Q: What does r²SCAN give for the (110) ZnRhSc2 surface (Fm-3m) (film thickness 11.5 Å)?
A: The work function is 3.69 eV.